Simulation summary

Ag replacing Pt in Pt₃In₂ (space group P6₃/mmc, #194) (sublattice concentration 1/24) was studied in DFT-HSE06, where its substitution energy equals 1.0 eV.
Within r2SCAN+D3(BJ), Cu replacing Sn in Sr₃Sn₂O₇ (space group Cmcm, #63) (sublattice concentration 1/4) (remark: doubtful: the cell's symmetry or starting geometry may have kept it from a lower structure) is found to have a substitution energy of 5.6 eV.
Within BEEF-vdW, Ag replacing Au (next to 6 Al and 4 Au) in Au₃Al₂ (space group Pnma, #62) (sublattice concentration 1/24) (remark: doubtful: it includes the strain energy of another functional's geometry) is found to have a substitution energy of 0.6 eV.
Ga replacing Sn in PbSnS₂ (space group R3̄m, #166) (sublattice concentration 1/8) was studied in DFT-HSE06, where its substitution energy equals 0.5 eV.
Within DFT-HSE06, In replacing Pb in Ca₅Pb₃ (space group P6₃/mcm, #193) (sublattice concentration 1/12) (remark: doubtful) is found to have a substitution energy of 0.3 eV.
Cs replacing Rb in RbLiTe (space group P4/nmm, #129) (sublattice concentration 1/16) was studied in AM05 (remark: doubtful: it includes the strain energy of another functional's geometry), where its substitution energy equals 0.0 eV.
Within r2SCAN+D3(BJ), Bi substituting for Mo (site 1 of 2) in TaWMo2Se8 (space group Cm) (1 in 4) is found to have a substitution energy of 4.9 eV.
Pb replacing In (4-fold site) in In₂Ga₂N₃As (space group R3m, #160) (sublattice concentration 1/8) was studied in DFT-PBEsol, where its substitution energy equals 2.0 eV.
Within DFT-HSE06, Ga substituting for Hg (site 1 of 3) in MgCd3Hg3S7 (space group P1) (1 in 6) is found to have a substitution energy of -0.4 eV.
Cu replacing Ca in fluorite CaF₂ (sublattice concentration 1/8) was studied in r2SCAN+D3(BJ)-ATM, where its substitution energy equals 8.3 eV.
La replacing Ca in CaNbPd₆ (space group P4/mmm, #123) (sublattice concentration 1/4) was studied in r2SCAN+SOC (remark: doubtful), where its substitution energy equals -0.9 eV.
Within PBEsol+D3, Si replacing Ge (6-fold site) in titanite-type CaGe₂O₅ (space group C2/c, #15) (sublattice concentration 1/8) (remark: doubtful: it includes the strain energy of another functional's geometry) is found to have a substitution energy of -3.3 eV.